DFT results

We ran rigid-ion Morse (force field) on Sc2MgO4 (R3m) and found that its elastic constant C44 is 64.96 GPa, its Poisson's ratio (Hill average) is 0.354, its longitudinal speed of sound in a polycrystal is 8.278 km/s, its transverse speed of sound in a polycrystal is 3.930 km/s and its elastic Debye temperature is 566.7 K.

When TiRh3In2 (P4/mmm, No. 123) is calculated with MACE-MPA-0 (machine-learned potential), the elastic constant C44 is 63.09 GPa, the Poisson's ratio (Hill average) is 0.374, the longitudinal speed of sound in a polycrystal is 4.294 km/s, the transverse speed of sound in a polycrystal is 1.928 km/s and the elastic Debye temperature is 255.0 K.

We ran PBEsol on CaSnS2 (P4/mmm, No. 123) and found that its elastic constant C44 is 18.78 GPa, its Poisson's ratio (Hill average) is 0.273, its longitudinal speed of sound in a polycrystal is 5.149 km/s, its transverse speed of sound in a polycrystal is 2.879 km/s and its elastic Debye temperature is 334.8 K.

When ScZr4TaSi4 (P4/m, No. 83) is calculated with PET-OMat-S (machine-learned potential), the elastic constant C44 is 101.9 GPa, the Poisson's ratio (Hill average) is 0.239, the longitudinal speed of sound in a polycrystal is 6.197 km/s, the transverse speed of sound in a polycrystal is 3.628 km/s and the elastic Debye temperature is 454.9 K.

We ran HSE06 on IrPTe (P2_13, No. 198) and found that its elastic constant C44 is 100.1 GPa, its Poisson's ratio (Hill average) is 0.225, its longitudinal speed of sound in a polycrystal is 5.628 km/s, its transverse speed of sound in a polycrystal is 3.353 km/s and its elastic Debye temperature is 419.8 K.

When Ge3S2Te (P-3m1) is calculated with PET-MAD-S 1.6 (machine-learned potential), the elastic constant C44 is 53.36 GPa, the Poisson's ratio (Hill average) is 0.232, the longitudinal speed of sound in a polycrystal is 4.625 km/s, the transverse speed of sound in a polycrystal is 2.733 km/s and the elastic Debye temperature is 321.2 K.

When NaCaSeCl (R3m) is calculated with PET-OMat-S (machine-learned potential), the elastic constant C44 is 7.32 GPa, the Poisson's ratio (Hill average) is 0.301, the longitudinal speed of sound in a polycrystal is 3.783 km/s, the transverse speed of sound in a polycrystal is 2.019 km/s and the elastic Debye temperature is 226.0 K.

We ran Stillinger-Weber (force field) on ordered CdS0.25Se0.25Te0.5 (P3m1, No. 156) and found that its elastic constant C44 is 23.67 GPa, its Poisson's ratio (Hill average) is 0.278, its longitudinal speed of sound in a polycrystal is 3.800 km/s, its transverse speed of sound in a polycrystal is 2.107 km/s and its elastic Debye temperature is 225.1 K.